First-principles data

Within SOGGA, a nanosheet of S10 Sn2 Ti2 Zr1 [C2/m] (layer count 2) is found to have a hole mass (harmonic mean over directions) of 0.335 m_e. the Al1 K1 S2(001) surface [C2/c] (5.1 Å thick film) was studied in r²SCAN (remark: doubtful: the cells may differ in a second way, such as a distortion that only some of them made, so their differences needn't come from the stated change), where its calculated smallest direct gap equals 3.498 eV.